RPBE//rev-vdW-DF2 predicts that the dissociation of adsorbed AlClF₂ into adsorbed AlClF and F on the Al/Co-terminated CoAl(110) surface (remark: this method puts whole depositions too far uphill) has an energy change of the surface reaction, each species adsorbed on its own of 0.62 eV.
optB88-vdW//r²SCAN+rVV10 gives the reaction HfCp(NMe2)3 → Hf(C5H5)(NMe2)2* + NMe2* (HfCp(NMe2)3 = (cyclopentadienyl)tris(dimethylamido)hafnium) at a full inhibitor layer of methanesulfonic acid (bound by MeSO3H → CH3SO3* + ½ H2; 5.4 per nm²) on bare copper(111) (cell footprint 1.48 nm²) (remark: not checked against measurements; a surface atom is drawn up, over an unknown barrier; includes a rearrangement of the surface; the inhibitors move aside, over an unknown barrier; the reference layer relaxed to a lower form) a final-state energy with products adsorbed, relative to reactants at infinite separation of -0.11 eV.
optB88-vdW//rev-vdW-DF2 predicts that adsorbed H₂ + adsorbed F → adsorbed HF + adsorbed H over Rh(111) (remark: not checked against measurements) has an energy change of the surface reaction, each species adsorbed on its own of -0.33 eV.
rev-vdW-DF2//r²SCAN+rVV10 gives the reaction Mo(MeCp)(CO)2(NO) → O* + C8H7MoNO2* (Mo(MeCp)(CO)2(NO) = dicarbonyl(methylcyclopentadienyl)(nitrosyl)molybdenum) at a full inhibitor layer of (dimethylamino)trimethylsilane (bound by SiMe3(NMe2) → SiC5H14N* + ½ H2; 2.0 per nm²) on bare tungsten(110) (cell footprint 1.48 nm²) (remark: not checked against measurements; the inhibitors move aside, over an unknown barrier) a final-state energy with products adsorbed, relative to reactants at infinite separation of -4.14 eV.
RPBE//rev-vdW-DF2 predicts that the reaction CNC(CH2)NC* → CH2CNC* + CN* on Co(0001) (remark: not checked against measurements) has an energy change of the surface reaction, each species adsorbed on its own of 0.86 eV.
r²SCAN+rVV10//rev-vdW-DF2 predicts that decomposition of adsorbed RuH(PF₃)₃ to adsorbed RuH(PF₃)₂ and adsorbed PF₃ on the Ru(0001) surface (remark: this method puts whole depositions too far uphill; a bond is so stretched that an adsorbate may be little more than its pieces; a ligand is bound by another atom than usual) has an energy change of the surface reaction, each species adsorbed on its own of -0.31 eV.
RPBE//rev-vdW-DF2 predicts that cleavage of Rh(PF₃)₃* into Rh(PF₃)₂* and PF₃* on MnP-type RhSi(011) terminated by Si (axis convention b < a < c) (remark: this method puts whole depositions too far uphill) has an energy change of the surface reaction, each species adsorbed on its own of -0.13 eV.
HSE06-D3(BJ)//r²SCAN+rVV10 gives the reaction SiCl3CH3(g) → SiCl2CH3* + Cl* (dissociative adsorption) at two neighbouring top atoms (bare Si and bare Si) on otherwise H-saturated 4H-SiC(0001) (cell cross-section 0.98 nm² parallel to the surface) (remark: not checked against measurements; its electronic state is in doubt) an overall reaction energy, from the separated reactants to the product of -3.09 eV.
RPBE//rev-vdW-DF2 predicts that the reaction Ti(N(CH3)2)(Cp)* → Ti(N(CH3)2)* + (Cp)* on Si-terminated TiSi(210) (axes b < c < a) (remark: this method puts whole depositions too far uphill) has an energy change of the surface reaction, each species adsorbed on its own of 1.35 eV.
optB88-vdW//rev-vdW-DF2 gives the reaction Pt(CH2CHCH2)* → Pt(CH2CHCH)* + H* on Si-terminated PtSi(011) (axes b < a < c) (remark: this method puts whole depositions too far uphill) an energy change of the surface reaction, each species adsorbed on its own of -0.07 eV.
r²SCAN+rVV10//rev-vdW-DF2 gives the bond scission of adsorbed SiI₃CH₃ that gives CH₃* and SiI₃* on the Si-terminated (110) surface of Mo₃Si (remark: not checked against measurements) an energy change of the surface reaction, each species adsorbed on its own of -0.01 eV.
RPBE//rev-vdW-DF2 gives the reaction of Al(CH₃CH(CH₂)CH₃)2* with TaI₅* to form Al(CH₃CH(CH₂)CH₃)2I* and TaI₄* on Al-terminated Al₃Ta(110) (remark: this method puts whole depositions too far uphill) an energy change of the surface reaction, each species adsorbed on its own of -1.39 eV.